Calculated properties

Formula  Case  Theory  Remark  Activation energy with respect to the adsorbed reactant [eV]  Transition-state energy relative to the separated reactants [eV]  Reverse barrier from the adsorbed products [eV]  Energetic span δE, max(E_j − E_i) with state j after state i, desorption included [eV]
SiO2(101) surface (α-cristobalite) bearing 4.9 OH/nm² as single silanols  reaction O-Ni(C5H5)* + H2S → O-Ni(SH)* + CpH (co-reactant's ligand exchange; following O-H* + NiCp2 → O-Ni(C5H5)* + CpH; the grafted Ni is bonded to one O of the surface), 1.63 nm² cell  RPBE//r2SCAN+rVV10  r2SCAN+rVV10 missed its lab check on barriers; a spin crossing wasn't calculated  0.81  0.75  1.17  0.83